LaCo$_2$Zn$_2$ (space group No. 139) by DFT (r2SCAN) -> elastic stiffness coefficient c$_{33}$ 164.3 GPa, elastic stiffness coefficient c$_{44}$ 40.65 GPa, Poisson's ratio (Hill) 0.359, polycrystalline longitudinal sound velocity 4.365 km s⁻¹, aggregate shear-wave velocity V$_S$ 2.050 km s⁻¹, Θ$_D$ (elastic) 268.8 K
CsHgAlCl$_6$ (space group No. 149) by DFT-PBEsol -> elastic stiffness coefficient c$_{33}$ 19.99 GPa, elastic stiffness coefficient c$_{44}$ 6.53 GPa, Poisson's ratio (Hill) 0.356, polycrystalline longitudinal sound velocity 2.766 km s⁻¹, aggregate shear-wave velocity V$_S$ 1.306 km s⁻¹, Θ$_D$ (elastic) 138.7 K